{"compound": "orthorhombic Co₂O₅Sb₂", "space_group": "Pbam, #55", "method": "r2SCAN+U+rVV10", "largest atom-resolved magnetic moment [Bohr magnetons]": 2.47, "volume magnetization μ_0M [T]": 0.00, "energy gain of the FM state over the most stable alternative spin configuration [meV per magnetic atom]": -27}
{"compound": "tetragonal Fe₃SiSn", "space_group": "P4/nmm, #129", "method": "r²SCAN", "remark": "the magnetic order is undecided", "largest atom-resolved magnetic moment [Bohr magnetons]": 2.74, "volume magnetization μ_0M [T]": 1.01, "abs(P(E_F)) [%]": 27}